Q: What does r2SCAN give for AgPdSe2 (R-3m)?
A: The Drude plasma energy ħΩ_p is 4.96 eV, the square root of the mean-square Fermi velocity is 6.44 ×10⁵ m/s, the ρλ is 14.0 ×10⁻¹⁶ Ω m², the lowest plasma frequency ω_p is 4.26 eV, the ω_p,max is 5.27 eV and the ρ_0λ along the best axis is 12.5 ×10⁻¹⁶ Ω m².

Task: estimate the r2SCAN result for Ca3Zn2In (P4/mmm).
Answer: Drude plasma energy ħΩ_p 5.83 eV, square root of the mean-square Fermi velocity 8.16 ×10⁵ m/s, ρλ 12.3 ×10⁻¹⁶ Ω m², lowest plasma frequency ω_p 5.21 eV, ω_p,max 6.12 eV and ρ_0λ along the best axis 11.1 ×10⁻¹⁶ Ω m²

Q: What does r2SCAN give for SrCu3Ge (P4/nmm)?
A: The Drude plasma energy ħΩ_p is 4.88 eV, the square root of the mean-square Fermi velocity is 5.74 ×10⁵ m/s, the ρλ is 13.2 ×10⁻¹⁶ Ω m², the lowest plasma frequency ω_p is 4.15 eV, the ω_p,max is 6.08 eV and the ρ_0λ along the best axis is 9.87 ×10⁻¹⁶ Ω m².

Task: estimate the r2SCAN result for Mg2Cu6Al5 (Pm-3).
Answer: Drude plasma energy ħΩ_p 4.23 eV, square root of the mean-square Fermi velocity 6.74 ×10⁵ m/s and ρλ 19.4 ×10⁻¹⁶ Ω m²